DFT results

1. non-crystalline SiO2 of normal mass density from a bond-switching simulation, one triplet O2 molecule, at one cell's bottleneck, in a ring of 7 Si and 7 O atoms, centred 2.44 Å from the nearest atom of the undisturbed glass, closest contact O to O 2.51 Å, at the transition state: r²SCAN+rVV10 (remark: the glass is a bond-switching model; the search can miss sites where the gas takes an electron or reacts) highest harmonic frequency of the guest (host atoms fixed) 1620 cm⁻¹, 2nd highest harmonic eigenfrequency of the guest with the glass immobilised 250 cm⁻¹, 3rd highest harmonic frequency from the guest-only partial Hessian 200 cm⁻¹, 4th highest harmonic vibrational wavenumber of the guest in the rigid glass 190 cm⁻¹, 5th highest harmonic vibrational wavenumber of the guest in the rigid glass 160 cm⁻¹
2. amorphous Si46N32C26H28 (SiCN:H, [H] = 21 at.%), one H2 molecule, at one cell's lowest site, centred 2.6 Å from the nearest atom of the undisturbed glass, closest contact H to H 2.51 Å, at rest: r²SCAN+rVV10 (remark: the glass is a bond-switching model; for the intact gas, which may also react with the glass) highest harmonic frequency of the guest (host atoms fixed) 4290 cm⁻¹, 2nd highest harmonic eigenfrequency of the guest with the glass immobilised 380 cm⁻¹, 3rd highest harmonic frequency from the guest-only partial Hessian 300 cm⁻¹, 4th highest harmonic vibrational wavenumber of the guest in the rigid glass 240 cm⁻¹, 5th highest harmonic vibrational wavenumber of the guest in the rigid glass 170 cm⁻¹, 6th highest harmonic vibrational wavenumber of the guest in the rigid glass 140 cm⁻¹
3. hydrogenated amorphous silicon carbonitride (SiCN:H) with 39% H (modelled as Si36N22C28H54), one He atom, at one cell's lowest site, centred 2.29 Å from the nearest atom of the undisturbed glass, closest contact He to H 2.30 Å, at rest: r²SCAN+rVV10 (remark: the glass is a bond-switching model) highest harmonic frequency of the guest (host atoms fixed) 120 cm⁻¹, 2nd highest harmonic eigenfrequency of the guest with the glass immobilised 100 cm⁻¹, 3rd highest harmonic frequency from the guest-only partial Hessian 90 cm⁻¹
4. organosilicate glass (SiCOH) with CH3/Si = 2/3 (Si27C18O45H54 model), one triplet O2 molecule, at one cell's bottleneck, centred 1.75 Å from the nearest atom of the undisturbed glass, closest contact O to H 2.57 Å, at the transition state: r²SCAN+rVV10 (remark: the glass is a bond-switching model; the search can miss sites where the gas takes an electron or reacts; what the saddle joins is unconfirmed; the top is approximate, as no saddle converged) highest harmonic frequency of the guest (host atoms fixed) 1640 cm⁻¹, 2nd highest harmonic eigenfrequency of the guest with the glass immobilised 150 cm⁻¹, 3rd highest harmonic frequency from the guest-only partial Hessian 90 cm⁻¹, 4th highest harmonic vibrational wavenumber of the guest in the rigid glass 60 cm⁻¹, 5th highest harmonic vibrational wavenumber of the guest in the rigid glass 40 cm⁻¹
5. hydrogenated amorphous silicon (a-Si:H) containing 10% hydrogen (H12Si108 supercell), one HF molecule, at one cell's bottleneck, in a ring of 11 Si atoms, centred 1.46 Å from the nearest atom of the undisturbed glass, closest contact H to H 1.22 Å, at the transition state: r²SCAN+rVV10 (remark: a learned potential made the glass; for the intact gas, which may also react with the glass; a lower path may be missing) highest harmonic frequency of the guest (host atoms fixed) 2650 cm⁻¹, 2nd highest harmonic eigenfrequency of the guest with the glass immobilised 890 cm⁻¹, 3rd highest harmonic frequency from the guest-only partial Hessian 610 cm⁻¹, 4th highest harmonic vibrational wavenumber of the guest in the rigid glass 350 cm⁻¹, 5th highest harmonic vibrational wavenumber of the guest in the rigid glass 170 cm⁻¹
6. FSG dielectric (SiOF) with [F] = 7 at.% (Si36F8O68), one Cl2 molecule, at one cell's lowest site, centred 2.92 Å from the nearest atom of the undisturbed glass, closest contact Cl to O 3.16 Å, at rest: r²SCAN+rVV10 (remark: the glass is a bond-switching model) highest harmonic frequency of the guest (host atoms fixed) 550 cm⁻¹, 2nd highest harmonic eigenfrequency of the guest with the glass immobilised 120 cm⁻¹, 3rd highest harmonic frequency from the guest-only partial Hessian 90 cm⁻¹, 4th highest harmonic vibrational wavenumber of the guest in the rigid glass 80 cm⁻¹, 5th highest harmonic vibrational wavenumber of the guest in the rigid glass 50 cm⁻¹, 6th highest harmonic vibrational wavenumber of the guest in the rigid glass 40 cm⁻¹
7. Si28B6P4O75 model of BPSG with three B and two P for every 14 Si, one H2O molecule, at one cell's lowest site, centred 1.93 Å from the nearest atom of the undisturbed glass, closest contact H to O 1.36 Å, at rest: r²SCAN+rVV10 (remark: the glass is a bond-switching model) highest harmonic frequency of the guest (host atoms fixed) 3580 cm⁻¹, 2nd highest harmonic eigenfrequency of the guest with the glass immobilised 2360 cm⁻¹, 3rd highest harmonic frequency from the guest-only partial Hessian 1630 cm⁻¹, 4th highest harmonic vibrational wavenumber of the guest in the rigid glass 1090 cm⁻¹, 5th highest harmonic vibrational wavenumber of the guest in the rigid glass 980 cm⁻¹, 6th highest harmonic vibrational wavenumber of the guest in the rigid glass 580 cm⁻¹
8. amorphous SiOCN with 11% H (modelled as Si40O40N18C10H14), one N2 molecule, at one cell's lowest site, centred 2.78 Å from the nearest atom of the undisturbed glass, closest contact N to H 2.70 Å, at rest: r²SCAN+rVV10 (remark: the glass is a bond-switching model; for the intact gas, which may also react with the glass) highest harmonic frequency of the guest (host atoms fixed) 2490 cm⁻¹, 2nd highest harmonic eigenfrequency of the guest with the glass immobilised 120 cm⁻¹, 3rd highest harmonic frequency from the guest-only partial Hessian 110 cm⁻¹, 4th highest harmonic vibrational wavenumber of the guest in the rigid glass 90 cm⁻¹, 5th highest harmonic vibrational wavenumber of the guest in the rigid glass 60 cm⁻¹, 6th highest harmonic vibrational wavenumber of the guest in the rigid glass 30 cm⁻¹